First-principles data

gaseous InH2, name: indium dihydride
functional: ωB97M-V without VV10//ωB97X-D3(BJ)
dipole moment: 0.46 D

gaseous Sr(thd)2(thf)4, from the crystal with space group C2/c, 2 formula units per primitive cell
functional: rev-vdW-DF2
dipole moment: 0.90 D
mean Sr-O bond length: 2.591 Å

gaseous GeOI, name: iodooxogermanium
functional: ωB97M-V without VV10//ωB97X-D3(BJ)
dipole moment: 2.97 D

gaseous SiH(OSiH3), name: hydrido(siloxo)silicon
functional: ωB97M-V without VV10//ωB97X-D3(BJ)
dipole moment: 0.68 D

Ni + Ga system (two neutral atoms in free space), positive sign corresponds to δ+ on Ga, lowest electronic state obtained
functional: scalar-relativistic r²SCAN
dipole moment (0.6 Å apart): 0.80 D
dipole moment (0.7 Å apart): -0.63 D
dipole moment (0.8 Å apart): -0.16 D
dipole moment (0.9 Å apart): -0.17 D
dipole moment (1 Å apart): -1.17 D
dipole moment (1.1 Å apart): -0.87 D

gaseous Ru(acac)2(CO)2, acac: acetylacetonate
functional: PBE0-D3(BJ)
dipole moment: 3.40 D
HOMO energy: -6.37 eV
computed HOMO-LUMO gap: 5.15 eV
zero-point energy: 643.9 kJ/mol
standard entropy at 298 K: 626 J/(mol K)

gaseous AsCl2(OiPr)
functional: PBE0-D3(BJ)
dipole moment: 1.63 D
HOMO energy: -8.44 eV
computed HOMO-LUMO gap: 7.08 eV
zero-point energy: 265.9 kJ/mol
standard entropy at 298 K: 410 J/(mol K)
harmonic wavenumber of the strongest infrared band: 980 cm-1

Al + Ar system (two neutral atoms in free space), positive sign corresponds to δ+ on Ar, lowest electronic state obtained
functional: scalar-relativistic r²SCAN
dipole moment (2.6 Å apart): 1.79 D
dipole moment (2.8 Å apart): 1.27 D
dipole moment (3 Å apart): 0.88 D
dipole moment (3.25 Å apart): 0.55 D